Within RPBE//rev-vdW-DF2, the reaction dmap* + HCOOH* → Hdmap* + HCOO* on Ni(111) (Hdmap: 1-dimethylamino-2-propanol, dmap: 1-dimethylamino-2-propoxide) (remark: no saddle was found on the path) is found to have a forward barrier on the proposed reaction coordinate, measured from the reactants adsorbed apart from each other of 0.67 eV.

Within optB88-vdW//rev-vdW-DF2, the reaction ZrI₄* + SiI₃* → ZrI₃* + SiI₄* on Si-terminated ZrSi₂(021) (axes c < a < b) (remark: the same calculation in rev-vdW-DF2 missed its lab check; a lower path, on which other bonds change too, may exist; the barrier may be far too high, as the top wasn't joined to the reactant; no saddle, as the path falls straight to the products; further bonds break past the saddle) is found to have a forward barrier on the proposed reaction coordinate, measured from the reactants adsorbed apart from each other of 0.45 eV.

the step in which adsorbed MoO₂Br₂ and adsorbed SiI₃ react to give adsorbed MoO₂Br and adsorbed SiBrI₃ on Si-terminated Mo₅Si₃(110) was studied in optB88-vdW//rev-vdW-DF2 (remark: the same calculation in rev-vdW-DF2 missed its lab check; close to its periodic image, so may depend on the cell's size; the barrier may be far too high, as the top wasn't joined to the reactant; no saddle, as the path falls straight to the products), where its forward barrier on the proposed reaction coordinate, measured from the reactants adsorbed apart from each other equals 0.41 eV.

adsorbed RuCl₂(CO)₃ reacting with adsorbed Al to give adsorbed RuCl(CO)₃ plus adsorbed AlCl on the Al-terminated (100) surface of RuAl precovered with 14.9 Al per nm² (simulation cell of 1.61 nm² in the surface plane) was studied in optB88-vdW//rev-vdW-DF2 (remark: the same calculation in rev-vdW-DF2 missed its lab check on clean surfaces' barriers; the surface itself rearranges; it may split as it lands; the layer is metastable; no saddle was found on the path), where its forward barrier on the proposed reaction coordinate, measured from the reactants adsorbed apart from each other equals 0.24 eV.